[rSCAN] Au4Ca5Ga in P4/mmm, No. 123, lattice parameters set to Ca5Au4Mg values (remark: doubtful): density of electronic states g(E) within roughly 0.2 eV on either side of the Fermi level = 0.677 states/eV per atom
[SevenNet-l3i5 (machine-learned potential)] Ca3In4O9 in R32, No. 155: softest optical mode frequency at q = 0 (negative if unstable) = -96.21 cm^-1
[HSE06] Ga2Pt4ScTa in P-6m2, No. 187, at a pressure of 9 GPa: atomic volume = 15.9 Å³/atom
[MACE-MPA-0 (machine-learned potential)] BaCu2GeSn in I4mm, No. 107, under biaxial strain of +1.2% in the (001) plane: atomic volume = 22.7 Å³/atom
[r²SCAN] V7Li in I4/mmm: density of electronic states g(E) within roughly 0.2 eV on either side of the Fermi level = 1.344 states/eV per atom
[GAM] AlO3Sc in P21/m, No. 11: polycrystalline transverse sound velocity = 4.766 km s⁻¹, Debye temperature Θ_D from the average sound velocity = 686.1 K; vs observed: AlO3Sc (perovskite, Pnma): transverse speed of sound 5.72 km/s (isotropic aggregate value)
[LDA] Mg4Sn3GeAs8 in P1, +2% uniaxial strain along [001], other dimensions held: hole eff. mass (directional harmonic avg.) = 0.130 m_0
[rigid-ion Morse (force field)] Rh2O3(II)-type Fe2O3, under biaxial strain of -1.5% in the (100) plane: strain energy = 6.033 meV atom⁻¹, average in-plane stress (tensile positive) = -7.075 GPa